LiBS2 (I-42d); rev-vdW-DF2; formation energy from the elements: -0.93 eV/atom